With PBE0-D3(BJ)//ωB97X-D3(BJ), we obtain for the gas-phase ion-pair formation e⁻ + ScMe2 → ScMe⁺ + CH3⁻ + e⁻ (remark: not checked against measurements) a thermochemical threshold Eth(0 K) of 8.79 eV.
With r2SCAN-D4//ωB97X-D3(BJ), we obtain for the gas-phase silylation MoO2(acac)2 + SiH4 → MoO2(SiH3)(acac) + Hacac (Hacac: acetylacetone (enol), acac: acetylacetonate) (remark: not checked against measurements; a species has a lower, rearranged form) a molar reaction enthalpy ΔrH at T = 298 K of 113.7 kJ/mol.
Calculations on N₂H₄(ad) → NH₂NH(ad) + H(ad) on EtCp/Ru(0001) (EtCp precoverage 1.9 × 10¹⁴ cm⁻²) (slab cell with a surface area of 1.59 nm²) with rev-vdW-DF2 (remark: this method missed its lab check on clean surfaces' barriers; the clean surface's cell may differ in width) yield an ETS(covered) − ETS(clean), both relative to the gas phase of 0.57 eV.
With harmonic transition-state theory on optB88-vdW//rev-vdW-DF2, we obtain for H₂* dissociation into 2 H* on the Si/Ti-terminated Ti₅Si₃(0001) surface (remark: the same calculation in rev-vdW-DF2 missed its lab check on barriers; the program warned about an electronic state; the saddle is mainly another motion than the bond's breaking) a log10 k_fwd (s⁻¹) at 200 °C of 11.4, a log10 k_fwd (s⁻¹) at 300 °C of 11.6, a log10 k_fwd (s⁻¹) at 400 °C of 11.7, a log10 of the site-normalized backward rate constant in s⁻¹ at unit coverages, 300 °C of -7.5 and a log10 of the reaction probability per incident gas molecule at 300 °C of -0.4.
Calculations on the gas-phase dissociation SbH(NHMe)2 → Sb(NHMe)2 + H with PBE0-D3(BJ)//ωB97X-D3(BJ) (remark: not checked against measurements) yield a bond dissociation energy at 0 K of 2.64 eV.
With rev-vdW-DF2//r2SCAN+rVV10, we obtain for the reaction H2(g) → H* + H* (dissociative adsorption) at the two atoms of one dimer (bare As and bare As) on pristine GaAs(001) c(4×4)β (for the centre dimer of a block in a cell of 1.28 nm²) (remark: not checked against measurements) an adsorption energy prior to reaction, negative for binding of -0.03 eV.
Calculations on atomic H adsorbed on Hf/N-terminated HfN(100) with rev-vdW-DF2 (remark: this method missed its lab check; the program warned about an electronic state) yield a formation energy referenced to gas-phase H₂ of -0.36 eV.
Calculations on aqueous-phase Si–O bond scission in the SiO₂ cluster model Si(OSiH₃)F₂-OSiH₃ by HF in the presence of acetic acid (associative route in 1 M pre-associated etchant with 3 extra explicit solvent waters) with r2SCAN-D4/SMD//B3LYP-D4 (remark: this method missed its lab check) yield a G_rel of the reactant complex (RC) at 25 °C, with the infinitely separated reactants set to zero of 25.3 kJ/mol, a Gibbs energy of activation Δ‡G for TS1 measured from the isolated reactants (formation of the Si-F bond, 25 °C) of 31.7 kJ/mol, a free energy of the adduct intermediate relative to the isolated reactants at 25 °C of 6.2 kJ/mol and a Gibbs free energy change from the separated reactants to the product complex at 25 °C of 30.7 kJ/mol.